formula  symmetry  functional  result
Y3CuAg  Cmcm  r2SCAN  nearest neighbours (Y–Ag) 3.06 Å; nearest neighbours (Y–Cu) 3.06 Å
magnesium sulphide (MgS)  R3m  r2SCAN  nearest neighbours (Mg–S) 2.45 Å
ScPtCuSn  F-43m  r2SCAN  nearest neighbours (Pt–Sn) 2.80 Å; nearest neighbours (Sc–Cu) 2.80 Å; nearest neighbours (Sc–Pt) 2.80 Å
Ca2Rh4ZnGa3  P-4m2  r2SCAN  nearest neighbours (Rh–Ga) 2.45 Å; nearest neighbours (Rh–Zn) 2.47 Å; nearest neighbours (Ca–Rh) 3.19 Å
ZrPd5As  P4/mmm  r2SCAN  nearest neighbours (Pd–As) 2.53 Å; nearest neighbours (Pd–Pd) 2.83 Å; nearest neighbours (Zr–Pd) 2.83 Å
Nb5Ga2Ge  I4/mcm  r2SCAN  nearest neighbours (Ga–Ga) 2.51 Å; nearest neighbours (Nb–Ga) 2.63 Å; nearest neighbours (Nb–Ge) 2.76 Å
Cs2RbHoF6  P2_1/c  r2SCAN  nearest neighbours (Ho–F) 2.16 Å; nearest neighbours (Rb–F) 2.72 Å; nearest neighbours (Cs–F) 3.01 Å
AuIn  Cmcm  r2SCAN  nearest neighbours (Au–In) 2.80 Å
Cs3BaMg2H9  P-3m1  r2SCAN  nearest neighbours (Mg–H) 1.96 Å; nearest neighbours (Ba–H) 2.57 Å; nearest neighbours (Cs–H) 3.09 Å
KCdAu3(CN)6  P312  r2SCAN  nearest neighbours (C–N) 1.16 Å; nearest neighbours (Au–C) 1.98 Å; nearest neighbours (Cd–N) 2.34 Å; nearest neighbours (K–N) 2.86 Å
Tl2CrI6  Fm-3m  r²SCAN+U+rVV10  nearest neighbours (Cr–I) 2.70 Å; nearest neighbours (Tl–I) 3.87 Å
Li2PuGeSe4  P2/m  r2SCAN  nearest neighbours (Pu–Se) 2.79 Å; nearest neighbours (Ge–Se) 2.80 Å; nearest neighbours (Li–Se) 2.82 Å
ScNbNi6  Pmm2  r2SCAN  nearest neighbours (Ni–Ni) 2.45 Å; nearest neighbours (Sc–Ni) 2.58 Å; nearest neighbours (Nb–Ni) 2.59 Å
CoPO4·H2O  C2/c  r²SCAN+U  nearest neighbours (H–O) 1.01 Å; nearest neighbours (P–O) 1.53 Å; nearest neighbours (Co–O) 1.86 Å
C12H16N2O5  P-1  r²SCAN+rVV10  nearest neighbours (H–N) 1.03 Å; nearest neighbours (H–O) 1.04 Å; nearest neighbours (C–H) 1.08 Å; nearest neighbours (C–O) 1.22 Å; nearest neighbours (C–N) 1.34 Å
Ag2Au7  P-62m  r2SCAN  nearest neighbours (Ag–Au) 2.77 Å; nearest neighbours (Au–Au) 2.85 Å